Relaxed structures from a DFT study of interstitial H near the interface of SiO2 on Si(001)

They can include metastable forms and reference structures, such as a clean host or a free molecule. Learned potentials proposed many of the starting structures, and made any amorphous part.

A periodic cell (H7O86Si166, charge -1), relaxed in r2SCAN:
259
Lattice="12.1738 0 0 0 12.1738 0 -0.3008 0.1299 29.8115" pbc="T T T"
O 0.997 8.328 0.001
O 6.001 6.075 0.099
Si 9.369 11.25 0.118
O 3.826 1.389 0.212
Si 2.493 8.957 0.395
Si 2.274 0.928 0.537
O 10.42 10.08 0.479
Si 4.511 5.556 0.626
Si 11.758 7.679 0.635
Si 7.124 10.565 0.628
Si 5.306 1.925 0.692
Si 11.916 3.906 0.735
Si 7.486 6.625 0.674
Si 9.568 3.279 0.898
O 9.889 0.292 1.036
Si 2.331 10.983 1.678
Si 3.532 7.336 1.818
Si 6.119 0.079 1.922
Si 7.21 8.589 1.937
Si 10.918 9.426 1.923
Si 1.119 2.428 1.952
Si 8.421 4.962 2.037
Si 12.112 5.865 1.987
Si 4.827 3.737 2.064
Si 9.665 1.393 2.231
Si 4.176 11.558 3.148
Si 5.33 8.003 3.244
Si 0.52 10.413 3.165
Si 2.923 3.136 3.316
Si 1.775 6.635 3.26
Si 9.047 9.085 3.334
Si 7.803 0.683 3.441
Si 6.644 4.28 3.412
Si 10.253 5.547 3.39
Si 11.585 1.777 3.458
Si 1.119 8.539 4.546
Si 3.539 1.213 4.567
Si 5.985 6.169 4.649
Si 4.743 9.795 4.631
Si 10.87 3.669 4.702
Si 2.359 4.908 4.728
Si 8.436 10.95 4.674
Si 12.119 12.099 4.729
Si 7.193 2.474 4.794
Si 9.643 7.33 4.765
Si 1.771 0.597 6.026
Si 5.319 1.825 6.03
Si 4.191 5.517 6.049
Si 11.512 7.954 6.024
Si 2.92 9.144 5.979
Si 6.583 10.356 6.016
Si 9.052 3.059 6.086
Si 0.512 4.293 6.057
Si 7.789 6.722 6.067
Si 10.252 11.541 6.054
Si 9.647 1.209 7.405
Si 1.122 2.437 7.38
Si 4.754 3.663 7.396
Si 8.407 4.886 7.423
Si 12.079 6.118 7.404
Si 3.545 7.339 7.39
Si 7.181 8.543 7.417
Si 10.857 9.734 7.425
Si 2.338 10.949 7.391
Si 5.965 12.179 7.386
Si 7.798 0.617 8.745
Si 11.468 1.833 8.754
Si 2.931 3.062 8.756
Si 6.577 4.253 8.772
Si 10.243 5.502 8.763
Si 1.729 6.707 8.763
Si 5.365 7.92 8.781
Si 9.015 9.125 8.78
Si 0.506 10.366 8.765
Si 4.152 11.553 8.759
Si 3.533 1.225 10.104
Si 7.203 2.435 10.128
Si 10.858 3.664 10.118
Si 2.335 4.879 10.134
Si 5.955 6.071 10.148
Si 9.595 7.284 10.149
Si 1.09 8.524 10.113
Si 4.754 9.743 10.134
Si 8.393 10.97 10.114
Si 12.058 12.191 10.123
Si 1.707 0.623 11.476
Si 5.364 1.816 11.464
Si 9.025 3.077 11.489
Si 0.517 4.256 11.488
Si 4.138 5.466 11.539
Si 7.775 6.656 11.534
Si 11.431 7.907 11.472
Si 2.917 9.109 11.463
Si 6.574 10.361 11.49
Si 10.212 11.595 11.47
Si 9.63 1.261 12.842
Si -0.111 6.079 12.829
Si 7.133 8.512 12.834
Si 10.765 9.737 12.792
Si 2.295 10.937 12.782
Si 1.134 2.438 12.879
Si 4.781 3.606 12.87
Si 8.4 4.837 12.945
Si 3.503 7.316 12.876
Si 5.953 12.19 12.852
Si 0.442 10.316 14.085
Si 7.786 0.697 14.193
Si 11.448 1.879 14.22
Si 10.282 5.51 14.24
Si 1.677 6.668 14.232
Si 5.327 7.926 14.232
Si 8.933 9.156 14.173
Si 4.105 11.495 14.159
Si 2.999 2.942 14.258
Si 6.543 4.205 14.32
Si -0.155 12.137 15.437
Si 2.414 4.815 15.527
Si 9.596 7.366 15.541
Si 0.967 8.521 15.521
Si 8.296 11.017 15.49
Si 3.552 1.057 15.638
Si 5.921 6.109 15.578
Si 4.716 9.734 15.609
Si 10.859 3.682 15.652
Si 7.113 2.348 15.772
Si 10.223 11.416 16.742
Si 1.727 0.079 16.825
Si 7.84 6.555 16.849
Si 2.723 9.313 16.805
Si 8.848 3.502 16.933
Si 0.634 4.286 16.905
Si 11.197 8.445 16.894
Si 6.385 10.843 16.877
Si 5.508 0.998 17.006
Si 4.16 5.436 16.966
O 8.225 4.991 17.194
O 10.72 9.95 17.27
O 2.233 10.783 17.331
O 0.401 5.761 17.558
H 4.623 4.196 17.661
H 9.991 0.138 17.906
O 5.445 8.011 18.099
O 2.858 8.316 18.106
O 1.26 0.755 18.231
O 1.027 3.335 18.179
O 7.809 7.473 18.172
O 6.825 10.121 18.266
Si 4.079 7.269 18.444
O 11.38 7.837 18.397
O 9.257 3.06 18.464
Si 11.722 6.327 18.808
O 10.381 5.448 18.929
Si 1.596 2.099 19.048
Si 6.882 8.609 19.002
Si 4.615 1.356 19.197
O 3.206 2.207 19.229
Si 9.706 4.144 19.596
O 4.331 12.04 19.811
O 3.874 6.852 20.036
O 0.424 6.279 20.147
O 8.212 8.96 20.066
O 5.64 2.152 20.176
H 6.009 8.497 20.19
O 0.835 2.009 20.474
O 10.832 3.472 20.508
O 8.459 4.637 20.465
H 2.191 10.963 20.645
O 6.167 5.818 20.774
H 2.468 7.928 20.939
O 8.045 1.579 21.085
Si 3.518 11.393 21.078
O 10.63 0.945 21.181
Si 11.592 2.252 21.211
O 8.745 11.259 21.207
Si 4.773 6.426 21.326
Si 6.572 2.087 21.496
Si 7.315 4.973 21.524
Si 8.274 9.725 21.454
Si 0.599 6.948 21.602
O 1.8 8.021 21.629
Si 9.138 0.545 21.687
O 4.321 10.149 21.717
O 11.412 7.684 22.042
O 6.701 3.585 22.101
O 3.381 0.376 22.213
O 4.048 5.246 22.184
O 5.031 7.688 22.291
O 6.856 9.71 22.253
O 9.342 9.148 22.527
O 5.902 1.119 22.625
O 0.845 5.704 22.608
Si 5.352 9.253 22.567
O 11.851 2.701 22.746
O 7.835 5.861 22.778
O 3.938 2.725 23.148
Si 4.376 1.175 23.196
O 10.039 4.601 23.222
Si 10.486 8.281 23.207
O 9.048 0.705 23.302
Si 3.944 4.292 23.487
Si 11.088 3.565 23.881
Si 9.023 5.69 23.859
Si 1.158 5.369 24.142
O 9.807 7.08 24.081
O 2.548 4.583 24.238
O 11.394 9.155 24.239
O 5.123 9.474 24.179
O 11.323 0.254 24.463
Si 9.904 1.013 24.621
O 5.115 4.603 24.577
O 4.287 0.505 24.681
O 0.004 4.393 24.742
O 10.22 2.584 24.827
O 1.22 6.735 24.99
O 1.738 12.024 24.954
O 4.81 7.111 25.17
O 8.463 5.147 25.272
Si 5.499 8.547 25.45
O 7.125 8.477 25.629
Si 0.259 12.177 25.597
Si 3.127 0.141 25.751
Si 4.983 5.645 25.81
Si 11.249 9.391 25.838
O 9.121 0.51 25.923
O 9.655 9.427 26.101
O -0.191 10.774 26.307
Si 1.194 7.411 26.452
O 2.331 8.562 26.489
O 0.346 1.338 26.556
Si 8.137 9.274 26.616
O 2.942 1.427 26.73
Si 7.786 5.09 26.728
O 3.737 5.198 26.724
O 6.316 5.751 26.709
O -0.236 8.156 26.652
O 3.349 11.051 26.733
O 7.519 10.767 26.784
O 4.886 9.046 26.875
O 7.491 3.568 27.18
Si 8.314 12.119 27.177
Si 3.382 9.522 27.25
Si 1.584 1.948 27.45
O 1.464 6.229 27.548
O 1.77 3.567 27.612
O 7.279 1.042 27.745
Si 2.533 5.01 27.774
O 8.746 5.891 27.767
O 8.223 8.505 28.038
Si 7.298 2.523 28.391
O 9.339 11.751 28.374
Si 8.765 7.169 28.795
O 3.056 9.405 28.84
O 1.288 1.228 28.877
H -0.155 4.273 29.137
O 5.904 2.617 29.233
O 3.208 5.165 29.242
H 6.044 10.477 29.191
O 8.57 2.785 29.349
O 10.299 7.418 29.323

A periodic cell (H7O86Si166, charge -1), relaxed in r2SCAN:
259
Lattice="12.1738 0 0 0 12.1738 0 -0.3008 0.1299 29.8115" pbc="T T T"
O 0.973 8.335 0.01
O 5.973 6.082 0.118
Si 9.369 11.259 0.113
O 3.814 1.384 0.232
Si 2.471 8.963 0.391
Si 2.258 0.931 0.536
O 10.42 10.093 0.489
Si 4.481 5.56 0.643
Si 11.738 7.689 0.645
Si 7.121 10.573 0.631
Si 5.29 1.918 0.719
Si 11.909 3.915 0.73
Si 7.454 6.639 0.699
Si 9.56 3.288 0.897
O 9.886 0.305 1.031
Si 2.323 10.987 1.678
Si 3.521 7.352 1.824
Si 6.116 0.077 1.937
Si 1.113 2.438 1.949
Si 10.911 9.44 1.934
Si 8.412 4.971 2.039
Si 12.105 5.872 1.986
Si 7.196 8.605 1.951
Si 4.82 3.742 2.075
Si 9.663 1.401 2.229
Si 4.171 11.56 3.15
Si 0.519 10.423 3.167
Si 2.917 3.143 3.316
Si 1.768 6.645 3.259
Si 5.319 8.017 3.251
Si 9.041 9.097 3.339
Si 7.807 0.69 3.442
Si 6.643 4.285 3.415
Si 10.248 5.555 3.389
Si 11.584 1.787 3.455
Si 1.122 8.551 4.544
Si 3.543 1.221 4.563
Si 5.99 6.18 4.644
Si 4.744 9.807 4.638
Si 10.875 3.681 4.698
Si 2.362 4.919 4.723
Si 8.442 10.963 4.677
Si -0.048 12.112 4.727
Si 7.202 2.482 4.794
Si 9.649 7.342 4.763
Si 1.78 0.61 6.021
Si 5.328 1.831 6.024
Si 0.519 4.307 6.05
Si 4.199 5.525 6.04
Si 11.52 7.97 6.021
Si 2.923 9.154 5.977
Si 6.592 10.366 6.014
Si 9.063 3.071 6.083
Si 7.797 6.732 6.062
Si 10.262 11.556 6.052
Si 9.665 1.226 7.403
Si 1.139 2.453 7.371
Si 4.771 3.672 7.383
Si 8.424 4.9 7.417
Si 12.096 6.135 7.394
Si 3.56 7.349 7.378
Si 7.198 8.554 7.411
Si 10.876 9.753 7.421
Si 2.353 10.964 7.382
Si 5.982 12.19 7.381
Si 7.817 0.631 8.737
Si 11.491 1.852 8.747
Si 2.952 3.072 8.743
Si 4.169 11.564 8.748
Si 6.593 4.265 8.76
Si 10.266 5.518 8.751
Si 1.748 6.722 8.75
Si 5.38 7.93 8.767
Si 9.037 9.137 8.77
Si 0.529 10.39 8.758
Si -0.079 0.045 10.12
Si 3.558 1.235 10.09
Si 7.222 2.45 10.117
Si 10.892 3.687 10.107
Si 2.365 4.893 10.113
Si 5.975 6.085 10.134
Si 9.63 7.3 10.137
Si 1.122 8.547 10.093
Si 4.774 9.754 10.118
Si 8.425 10.984 10.1
Si 1.747 0.644 11.482
Si 5.38 1.835 11.451
Si 9.055 3.093 11.462
Si 0.563 4.266 11.474
Si 4.158 5.486 11.525
Si 7.805 6.67 11.506
Si 11.477 7.924 11.453
Si 2.942 9.128 11.454
Si 6.599 10.379 11.46
Si 10.252 11.607 11.451
Si 9.672 1.279 12.805
Si -0.035 6.102 12.8
Si 7.175 8.534 12.793
Si 10.825 9.754 12.775
Si 2.323 10.948 12.784
Si 5.981 12.203 12.823
Si 1.192 2.466 12.886
Si 4.789 3.628 12.856
Si 8.432 4.854 12.911
Si 3.525 7.336 12.867
Si 7.819 0.726 14.138
Si 8.979 9.178 14.122
Si 0.489 10.307 14.109
Si 4.133 11.54 14.146
Si 11.499 1.867 14.182
Si 10.35 5.509 14.159
Si 5.368 7.96 14.184
Si 3.038 3.003 14.308
Si 6.565 4.212 14.277
Si 1.726 6.684 14.259
Si 9.697 7.375 15.436
Si 8.363 11.056 15.426
Si -0.105 12.141 15.435
Si 5.965 6.14 15.511
Si 3.594 1.089 15.649
Si 10.935 3.692 15.559
Si 2.485 4.888 15.627
Si 1.032 8.522 15.579
Si 4.766 9.768 15.565
Si 7.138 2.361 15.717
Si 7.939 6.538 16.675
Si 10.269 11.416 16.731
Si 1.775 0.088 16.828
Si 8.921 3.495 16.791
Si 2.82 9.326 16.834
Si 6.445 10.916 16.78
Si 0.645 4.296 16.922
Si 11.22 8.421 16.903
Si 5.545 1.047 17.024
Si 4.294 5.554 17.044
O 8.296 4.991 17.073
O 10.722 9.929 17.249
O 2.315 10.799 17.326
O 0.271 5.724 17.598
H 4.778 4.312 17.717
H 10.018 0.114 17.905
O 7.846 7.559 17.942
O 6.939 10.124 18.138
O 1.266 0.738 18.227
O 1.037 3.313 18.162
O 3.048 8.386 18.166
O 9.39 2.972 18.256
O 11.256 7.788 18.404
Si 4.144 7.289 18.684
Si 7.039 8.65 18.82
Si 11.57 6.27 18.852
O 5.523 8.107 18.923
O 10.22 5.417 18.981
Si 1.578 2.082 19.06
Si 4.632 1.388 19.244
O 3.19 2.188 19.243
Si 9.564 4.018 19.51
O 4.37 12.044 19.806
O 5.622 2.206 20.209
O 8.138 4.194 20.166
O 0.296 6.237 20.171
O 3.737 6.725 20.165
O 7.818 8.836 20.21
O 10.714 3.392 20.439
O 0.767 1.991 20.454
H 2.167 11.064 20.598
O 6.123 5.807 20.777
O 7.998 1.49 21.076
H 8.553 6.176 21.132
H 2.429 7.812 21.056
O 8.698 11.161 21.113
Si 3.502 11.431 21.062
O 10.584 0.863 21.151
Si 11.498 2.21 21.168
Si 7.496 5.142 21.45
Si 4.774 6.361 21.412
Si 6.61 2.212 21.515
Si 8.121 9.712 21.536
Si 9.084 0.457 21.648
Si 0.5 6.912 21.623
O 1.668 8.023 21.612
O 4.227 10.135 21.698
O 6.809 3.675 22.104
O 11.314 7.637 22.074
O 3.408 0.403 22.199
O 5.036 7.73 22.227
O 4.028 5.27 22.344
O 6.732 9.831 22.345
O 9.213 9.067 22.512
O 5.905 1.233 22.649
O 0.813 5.671 22.614
Si 5.241 9.277 22.606
O 11.728 2.702 22.691
O 7.527 5.761 23.085
Si 4.386 1.207 23.202
O 3.844 2.721 23.201
O 9.903 4.621 23.198
Si 10.369 8.221 23.228
O 9.017 0.521 23.271
Si 3.889 4.269 23.6
Si 10.948 3.563 23.822
Si 8.868 5.662 23.928
O 9.69 7.056 24.118
Si 1.071 5.324 24.159
O 11.277 9.139 24.228
O 4.984 9.451 24.21
O 2.473 4.566 24.327
O 11.303 0.266 24.452
Si 9.845 0.955 24.576
O 4.278 0.484 24.669
O 10.081 2.542 24.732
O -0.111 4.349 24.702
O 5.047 4.5 24.715
O 1.714 12.026 24.94
O 1.105 6.696 25.005
O 4.809 7.061 25.153
O 8.579 5.099 25.421
Si 5.444 8.515 25.452
O 7.072 8.506 25.604
Si 0.235 12.179 25.582
Si 3.112 0.125 25.73
Si 11.191 9.39 25.828
O 9.079 0.46 25.899
Si 4.987 5.626 25.866
O 9.604 9.447 26.127
O -0.223 10.767 26.276
Si 1.125 7.391 26.456
O 2.276 8.532 26.481
O 0.331 1.331 26.556
Si 8.084 9.263 26.619
O 2.93 1.403 26.726
O 6.339 5.771 26.732
O 11.881 8.162 26.655
O 3.321 11.02 26.701
Si 7.788 5.062 26.801
O 3.741 5.268 26.822
O 7.47 10.75 26.834
O 4.832 8.989 26.887
O 7.427 3.546 27.219
Si 3.332 9.496 27.232
Si 8.293 12.098 27.178
Si 1.576 1.941 27.44
O 1.771 3.561 27.609
O 1.408 6.219 27.564
O 7.27 1.019 27.77
Si 2.498 5.02 27.804
O 8.717 5.82 27.902
O 8.171 8.45 28.017
Si 7.278 2.496 28.418
O 9.338 11.744 28.367
Si 8.733 7.161 28.831
O 3.011 9.405 28.827
O 1.281 1.231 28.876
H -0.157 4.282 29.135
H 6.027 10.48 29.205
O 5.891 2.592 29.265
O 3.136 5.166 29.297
O 10.267 7.441 29.349
O 8.558 2.77 29.366

A periodic cell (H7O86Si166, charge -1), relaxed in r2SCAN:
259
Lattice="12.1738 0 0 0 12.1738 0 -0.3008 0.1299 29.8115" pbc="T T T"
O 5.957 6.056 0.104
Si 9.351 11.247 0.093
O 3.802 1.372 0.221
Si 2.451 8.948 0.388
Si 2.248 0.913 0.528
O 10.407 10.086 0.469
Si 4.464 5.53 0.617
Si 11.709 7.675 0.608
Si 7.107 10.557 0.618
Si 5.28 1.907 0.702
Si 11.895 3.903 0.721
Si 7.445 6.605 0.667
Si 9.546 3.273 0.883
O 9.869 0.29 1.018
Si 2.311 10.975 1.677
Si 3.505 7.329 1.804
Si 6.107 0.066 1.924
Si 1.104 2.428 1.938
Si 7.191 8.581 1.925
Si 10.895 9.427 1.91
Si 8.401 4.956 2.03
Si 12.088 5.868 1.965
Si 4.81 3.727 2.066
Si 9.652 1.388 2.213
Si 4.163 11.554 3.142
Si 1.752 6.638 3.244
Si 5.31 8.002 3.228
Si 0.502 10.413 3.156
Si 2.906 3.135 3.308
Si 9.028 9.091 3.321
Si 7.795 0.684 3.432
Si 11.573 1.781 3.442
Si 6.631 4.278 3.406
Si 10.238 5.552 3.375
Si 1.116 8.547 4.534
Si 3.537 1.217 4.557
Si 5.983 6.178 4.634
Si 4.741 9.797 4.623
Si 10.869 3.679 4.686
Si 2.354 4.917 4.712
Si 8.434 10.958 4.665
Si 12.117 12.108 4.717
Si 7.196 2.479 4.785
Si 9.644 7.342 4.75
Si 1.771 0.608 6.013
Si 5.322 1.833 6.017
Si 0.513 4.308 6.04
Si 4.192 5.53 6.032
Si 11.514 7.971 6.013
Si 2.92 9.155 5.968
Si 6.585 10.367 6.006
Si 10.253 11.557 6.043
Si 9.057 3.074 6.073
Si 7.793 6.737 6.052
Si 9.663 1.232 7.394
Si 1.138 2.457 7.362
Si 4.77 3.679 7.377
Si 8.423 4.906 7.408
Si 12.095 6.138 7.386
Si 3.561 7.355 7.375
Si 7.199 8.561 7.406
Si 10.873 9.758 7.414
Si 2.35 10.967 7.378
Si 5.978 12.195 7.375
Si 7.816 0.643 8.73
Si 11.49 1.861 8.738
Si 2.951 3.083 8.737
Si 10.265 5.527 8.744
Si 1.748 6.729 8.745
Si 4.165 11.577 8.747
Si 6.594 4.277 8.754
Si 5.383 7.943 8.766
Si 9.037 9.15 8.77
Si 0.524 10.397 8.756
Si -0.078 0.06 10.115
Si 3.558 1.253 10.092
Si 7.228 2.465 10.112
Si 10.896 3.698 10.101
Si 2.371 4.904 10.111
Si 5.984 6.098 10.131
Si 9.634 7.311 10.133
Si 1.121 8.553 10.092
Si 4.781 9.772 10.117
Si 8.433 11.006 10.099
Si 5.387 1.856 11.449
Si 2.945 9.143 11.444
Si 1.742 0.668 11.483
Si 9.063 3.109 11.461
Si 0.565 4.284 11.471
Si 4.169 5.5 11.523
Si 7.813 6.686 11.507
Si 11.476 7.932 11.457
Si 6.608 10.409 11.461
Si 10.257 11.638 11.457
Si 5.996 0.064 12.832
Si 9.683 1.313 12.828
Si -0.033 6.109 12.811
Si 7.188 8.56 12.784
Si 10.833 9.777 12.766
Si 2.334 10.969 12.77
Si 1.185 2.493 12.895
Si 4.808 3.648 12.861
Si 8.451 4.87 12.915
Si 3.533 7.354 12.858
Si 8.991 9.21 14.116
Si 0.501 10.335 14.091
Si 4.143 11.562 14.137
Si 7.83 0.77 14.167
Si 11.498 1.925 14.225
Si 10.358 5.518 14.189
Si 5.378 7.992 14.166
Si 3.045 3.021 14.296
Si 6.593 4.234 14.283
Si 1.736 6.702 14.255
Si 9.73 7.416 15.427
Si 8.371 11.082 15.43
Si -0.093 12.168 15.419
Si 6.002 6.181 15.482
Si 3.594 1.11 15.636
Si 2.5 4.9 15.615
Si 1.056 8.556 15.56
Si 4.785 9.796 15.557
Si 10.933 3.737 15.662
Si 7.166 2.412 15.771
Si 7.961 6.624 16.663
Si 10.281 11.457 16.716
Si 1.778 0.11 16.819
Si 2.841 9.357 16.821
Si 6.454 10.946 16.786
Si 8.904 3.586 16.928
Si 11.254 8.475 16.887
Si 5.544 1.063 17.007
Si 0.687 4.352 16.973
Si 4.329 5.577 16.99
O 8.301 5.097 17.144
O 10.736 9.974 17.234
O 2.326 10.825 17.324
H 4.819 4.351 17.69
O 0.426 5.804 17.651
H 10.034 0.17 17.884
O 7.889 7.673 17.905
O 3.089 8.413 18.149
O 1.258 0.77 18.21
O 1.036 3.351 18.212
O 6.922 10.195 18.177
O 11.343 7.871 18.39
O 9.251 3.153 18.463
Si 4.194 7.303 18.615
Si 7.067 8.712 18.831
Si 11.737 6.395 18.898
O 5.568 8.108 18.907
O 10.402 5.505 19.026
Si 1.582 2.093 19.069
Si 4.605 1.347 19.21
O 3.196 2.195 19.228
Si 9.71 4.186 19.649
O 4.316 12.015 19.778
O 3.803 6.663 20.066
O 5.616 2.138 20.19
O 0.472 6.448 20.201
O 7.839 8.842 20.227
O 0.808 1.964 20.48
O 10.835 3.436 20.488
O 8.451 4.633 20.517
H 2.128 10.995 20.561
O 6.136 5.731 20.783
H 2.641 7.742 20.977
Si 3.457 11.375 21.033
O 10.583 0.891 21.118
O 8.006 1.525 21.062
O 8.656 11.201 21.07
Si 11.548 2.198 21.207
Si 4.759 6.345 21.367
Si 6.551 2.047 21.513
Si 9.096 0.465 21.628
Si 7.297 4.938 21.585
Si 8.138 9.738 21.562
Si 0.677 7.086 21.692
O 4.212 10.094 21.653
O 2.107 7.839 21.771
H 9.824 7.002 21.997
O 6.7 3.528 22.131
O 11.744 8.14 22.082
O 3.344 0.347 22.174
O 5.103 7.7 22.159
O 4.048 5.219 22.274
O 6.709 9.857 22.313
O 5.859 1.072 22.62
O 9.22 9.196 22.578
Si 5.24 9.258 22.569
O 11.761 2.64 22.744
O 0.657 5.769 22.658
O 7.718 5.822 22.862
Si 10.344 8.054 23.005
O 3.882 2.673 23.142
O 9.008 0.567 23.243
Si 4.329 1.128 23.185
O 9.928 4.545 23.227
Si 3.858 4.227 23.538
Si 10.975 3.508 23.873
Si 8.971 5.685 23.897
O 2.418 4.511 24.187
Si 1.035 5.33 24.152
O 11.167 9.038 24.203
O 4.956 9.407 24.169
O 9.752 7.036 24.266
O 11.269 0.206 24.442
Si 9.831 0.918 24.58
O 4.227 0.439 24.657
O -0.102 4.323 24.739
O 5 4.49 24.664
O 10.105 2.497 24.786
O 1.677 11.97 24.927
O 1.176 6.641 25.062
O 4.77 7.034 25.122
O 8.377 5.062 25.281
Si 5.405 8.489 25.431
O 7.027 8.478 25.598
Si 0.191 12.081 25.577
Si 3.059 12.259 25.725
Si 4.909 5.598 25.84
Si 11.121 9.293 25.759
O 9.016 0.418 25.866
O 9.561 9.435 26.19
O -0.26 10.671 26.242
Si 1.074 7.358 26.495
O 2.22 8.506 26.54
O 0.29 1.241 26.56
Si 8.039 9.243 26.616
O 2.885 1.378 26.701
Si 7.718 5.052 26.73
O 3.633 5.224 26.747
O 6.24 5.712 26.74
O 11.819 8.091 26.652
O 3.285 10.997 26.709
O 7.407 10.729 26.834
O 4.786 8.961 26.86
O 7.421 3.532 27.192
Si 3.295 9.472 27.241
Si 8.248 12.068 27.161
Si 1.524 1.891 27.425
O 1.711 3.517 27.601
O 1.352 6.188 27.619
O 7.243 1.01 27.755
Si 2.438 4.979 27.794
O 8.685 5.843 27.778
O 8.084 8.44 28.03
O 9.303 11.735 28.349
Si 7.264 2.489 28.395
Si 8.701 7.138 28.777
O 3.016 9.402 28.846
O 1.261 1.192 28.873
H -0.177 4.267 29.124
H 6.003 10.474 29.198
O 5.878 2.59 29.251
O 8.541 2.766 29.349
O 3.145 5.112 29.261
O 10.232 7.418 29.318
O 0.652 8.458 29.807
